Calculations on Ag8Al in I4/mmm, tetragonal (-1.5% biaxial strain in the (110) plane) with r2SCAN yield an a-axis length of 8.670 Å, a unit-cell parameter c of 4.041 Å, a mass density of 9.735 g/cm^3, a mean nearest-neighbour distance of 2.831 Å, a shortest center-to-vertex distance in the Al coordination polyhedron of 2.816 Å and a first-shell Al bond distance (max.) of 2.879 Å.
Calculations on SiSn in P6_3mc, hexagonal (at 2 GPa) with PBEsol yield an a-axis length of 4.182 Å, a unit-cell parameter c of 6.895 Å, a mass density of 4.668 g/cm^3, a mean nearest-neighbour distance of 2.566 Å, a shortest center-to-vertex distance in the Si coordination polyhedron of 2.566 Å and a first-shell Si bond distance (max.) of 2.579 Å.
Calculations on MgZr2Rh in P4mm, tetragonal (+1.5% uniaxial strain along [110]) with r2SCAN yield an a-axis length of 3.271 Å, a unit-cell parameter c of 7.394 Å, a mass density of 6.501 g/cm^3, a mean nearest-neighbour distance of 2.838 Å, a shortest center-to-vertex distance in the Zr coordination polyhedron of 2.736 Å and a first-shell Zr bond distance (max.) of 3.807 Å.
With r2SCAN, we obtain for Ra2AsI in R-3m (-2% uniaxial strain along [11-20]) an a-axis length of 4.974 Å, a unit-cell parameter c of 25.98 Å, a mass density of 5.926 g/cm^3, a mean nearest-neighbour distance of 3.469 Å, a shortest center-to-vertex distance in the As coordination polyhedron of 3.347 Å and a first-shell As bond distance (max.) of 3.373 Å.
With r2SCAN, we obtain for BaInGa2Ge in Imm2 an a-axis length of 4.715 Å, a lattice constant b of 4.942 Å, a unit-cell parameter c of 10.60 Å, a mass density of 6.244 g/cm^3 and a mean nearest-neighbour distance of 2.819 Å.
Calculations on TiRuCoGa in F-43m, cubic (at 4 GPa) with r2SCAN yield an a-axis length of 5.887 Å, a mass density of 9.039 g/cm^3, a mean nearest-neighbour distance of 2.549 Å, a shortest center-to-vertex distance in the Ga coordination polyhedron of 2.549 Å, a first-shell Ga bond distance (max.) of 2.549 Å and a relative volume change of -1.731 %.
With r2SCAN, we obtain for InGa3AlSb5 in R3m, rhombohedral (-1% biaxial strain in the (0001) plane) an a-axis length of 4.360 Å, a unit-cell parameter c of 54.24 Å, a mass density of 5.354 g/cm^3, a mean nearest-neighbour distance of 2.667 Å, a shortest center-to-vertex distance in the Al coordination polyhedron of 2.668 Å and a first-shell Al bond distance (max.) of 2.676 Å.
Calculations on Sb4Se3 in Pnma, orthorhombic (at 1 GPa) with r2SCAN+D3(BJ) yield an a-axis length of 9.428 Å, a lattice constant b of 8.432 Å, a unit-cell parameter c of 10.76 Å, a mass density of 5.622 g/cm^3, a mean nearest-neighbour distance of 2.583 Å and a shortest center-to-vertex distance in the Sb coordination polyhedron of 2.559 Å.
Calculations on TaMo6 in R-3m, rhombohedral with r2SCAN yield an a-axis length of 4.483 Å, a unit-cell parameter c of 19.21 Å, a mass density of 11.28 g/cm^3, a mean nearest-neighbour distance of 2.714 Å, a shortest center-to-vertex distance in the Ta coordination polyhedron of 2.754 Å and a first-shell Ta bond distance (max.) of 2.768 Å.
With r2SCAN, we obtain for NiCu2In4 in R-3m (+1% biaxial strain in the (0001) plane) an a-axis length of 4.267 Å, a unit-cell parameter c of 25.80 Å, a mass density of 7.897 g/cm^3, a mean nearest-neighbour distance of 2.558 Å, a shortest center-to-vertex distance in the Cu coordination polyhedron of 2.401 Å and a first-shell Cu bond distance (max.) of 2.814 Å.
With r2SCAN, we obtain for In2GaAl3N6 in P3m1 an a-axis length of 3.255 Å, a unit-cell parameter c of 15.99 Å, a mass density of 5.256 g/cm^3 and a mean nearest-neighbour distance of 1.933 Å.
With r2SCAN, we obtain for HfAuAl in F-43m, cubic an a-axis length of 6.237 Å, a mass density of 11.02 g/cm^3, a mean nearest-neighbour distance of 2.701 Å, a shortest center-to-vertex distance in the Al coordination polyhedron of 2.701 Å and a first-shell Al bond distance (max.) of 2.701 Å.
With HSE06, we obtain for Ga5AlP4As2 in P3m1, trigonal (+2% uniaxial strain along [11-20]) an a-axis length of 3.914 Å, a unit-cell parameter c of 19.45 Å, a mass density of 4.125 g/cm^3, a mean nearest-neighbour distance of 2.351 Å, a shortest center-to-vertex distance in the Al coordination polyhedron of 2.406 Å and a first-shell Al bond distance (max.) of 2.526 Å.
With r2SCAN+D3(BJ), we obtain for tungstenite (WS2) in P6_3/mmc, hexagonal (at 6 GPa) an a-axis length of 3.125 Å, a unit-cell parameter c of 11.72 Å, a mass density of 8.310 g/cm^3, a mean nearest-neighbour distance of 2.388 Å, a shortest center-to-vertex distance in the W coordination polyhedron of 2.388 Å and a first-shell W bond distance (max.) of 2.388 Å. In the lab, WS2 (2H, P63/mmc) at ambient pressure shows a = 3.154 Å. In the lab, WS2 (C7, P63/mmc) at ambient pressure shows a density of 7.5 g/cm³.
With r2SCAN, we obtain for BaMg2P2O8 in R-3 an a-axis length of 4.849 Å, a unit-cell parameter c of 23.14 Å, a mass density of 3.974 g/cm^3 and a mean nearest-neighbour distance of 1.721 Å.
Calculations on Ag2HgGeSe2Te2 in Fmm2, orthorhombic (-1.5% uniaxial strain along [100]) with r2SCAN yield an a-axis length of 8.511 Å, a lattice constant b of 8.860 Å, a unit-cell parameter c of 12.43 Å, a mass density of 6.390 g/cm^3, a mean nearest-neighbour distance of 2.558 Å and a shortest center-to-vertex distance in the Se coordination polyhedron of 2.401 Å.